Computed values

rev-vdW-DF2 gives a 2D slab of TaO₂I (No. 63) (layer number N = 1) an electron affinity (EA) of 5.01 eV.
PET-OMAD-S+D3(BJ) (machine-learned potential) predicts that BiSb₃SeTe₅ (No. 8) has a polycrystalline shear modulus in the Voigt-Reuss-Hill approximation of 20.98 GPa, a Young's modulus (Voigt–Reuss–Hill average) of 54.66 GPa and a Poisson's ratio (Voigt–Reuss–Hill average) of 0.303.
PBEsol predicts that the (110) surface of Ag5Al2 (I4/mmm) (8.7 Å film) has a surface energy of 1.06 J m-2.
PBEsol+DMFT predicts that Al substituting for Si in Co₉YSi₂ (No. 141) (1/4 substitution) has a largest persistent d-electron local moment in the paramagnet of 0.607 μB and a largest equal-time local magnetic moment of any d shell of 1.513 μB.
r2SCAN gives V₂Cu₆S₄TeSe₃ (No. 8) an orientationally averaged effective hole mass (harmonic average) of 0.575 m0 and a Cu₃VS₂Te₂–Cu₃VS₂Se₂ mixing energy (Cmm2 endmembers as reference) of 0.323 meV atom⁻¹.
PBEsol gives In₂CoNi₂ (No. 164) a total magnetic moment per atom of 0.45 Bohr magnetons per atom.
r2SCAN predicts that the (11-20) face of NiAgS₂ (No. 194) (5.0-Å-thick slab) has a surface energy of 0.56 J m-2.
PET-MAD-S 1.6 (machine-learned potential) predicts that a neutral As-site vacancy in Pd₂AsSe (No. 14) (32-atom supercell, elemental reference states) has a defect formation energy of 0.87 eV.
HSE06 gives the (10-10) face of Al₃RhNb₂ (No. 194) (9.0-Å-thick slab) a calculated energy band gap of 0.00 eV.
r2SCAN predicts that Zr substituting for Al in chalcopyrite AlAgTe₂ (1/10 substitution) has a total spin magnetic moment of the cell of 1 μB and a largest local spin magnetic moment μ_spin of 0.655 μB.
HSE06+D3 gives Mo₃S₅Te (No. 8) a calculated minimum direct band gap of 2.111 eV.
PBEsol+SOC gives Fe substituting for In (6-fold site) in In₃Pt₂ (No. 164) (doped with 16.7% iron) a density of electronic states g(E) within roughly 0.4 eV on either side of the Fermi level of 0.497 states/eV per atom, a total spin magnetic moment of the cell of 3.527 μB, a largest local spin magnetic moment μ_spin of 3.167 μB and a maximum absolute m_orb over all atomic sites of 0.094 μB.